Computed values

* Sr2SnPbO6 (I4/m): LDA electron effective mass 0.24 mₑ
* YScAlN3 (Imm2): rSCAN (remark: doubtful) electron effective mass 0.33 mₑ